Calculated properties

r2SCAN+rVV10 run on Al₀.₃₇₈In₀.₆₂₂As (F-43m, cubic), random substitutional alloy finished: heat of mixing = 10.2 meV/atom, regular-solution interaction parameter = 0.087 eV per shared site, calculated density = 5.02 g/cm3, unit-cell volume increase over the Vegard value = -0.4 %